{"formula": "gaseous CH2C(OH)CHCO", "case": "10 Pa partial pressure, N2 buffer gas at 100 Pa", "xc": "unimolecular rate theory on PBE0-D3(BJ)", "remark": "the same calculation in ωB97M-V missed its lab check on main-group rates; faster routes may be missing; the fastest channel needs a change of spin, so may be far slower; a species has a lower, rearranged form", "log10 of an upper bound on the total one-step unimolecular decomposition rate in s⁻¹ (100 °C)": -22.2, "log10 of an upper bound on the total one-step unimolecular decomposition rate in s⁻¹ (200 °C)": -14.6, "log10 of an upper bound on the total one-step unimolecular decomposition rate in s⁻¹ (300 °C)": -9.2, "log10 of an upper bound on the total one-step unimolecular decomposition rate in s⁻¹ (400 °C)": -5.2, "temperature at which an upper bound on the total one-step unimolecular decomposition rate reaches 0.01 s⁻¹ [°C]": 515}
{"formula": "Hf(OH)4(H2O)2 + C3H7NO2 = Hf(C3H6NO2)(OH)3(H2O) + 2 H2O (aqueous)", "case": "ligand, in any protonation state: L-alaninate", "xc": "ωB97M-V/SMD//B3LYP-D4 with 12 explicit outer waters plus a DLPNO-CCSD(T) correction found without them", "remark": "not checked against measurements, and ωB97M-V/SMD's mean absolute error on binding constants is 1.8 log units", "log10 of the equilibrium constant at 25 °C": 1.9}